First-principles data

Crystal & Case & Method & Remark & Rising-edge energy at 0.25 Mb in the O K-edge absorption spectrum [eV] & Normalized first moment of the O K-edge XAS spectrum over 528–548 eV [eV] & E_peak (O K-edge XAS, peak 1 of 3) [eV] & hν at the 2nd of 3 O K-edge absorption maxima [eV] & O K-edge absorption peak energy (3rd of 3 peaks) [eV] \\
\hline
low-density amorphous structure of InGaZnO4 at 5.24 grams per cubic centimetre & O atom (neighbours In at 2.11 Å (which has 6 O), In at 2.16 Å (5 O), In at 2.17 Å (6 O), In at 2.37 Å (6 O)), pristine, quenched model 8, 1 eV broadening, energies calibrated against the measured ZnO peak & LAK with a full core hole on r²SCAN geometries & such values missed their lab check; a learned potential made the glass & 531.51 & 538.25 & 533.5 & 539.3 & 545.8 \\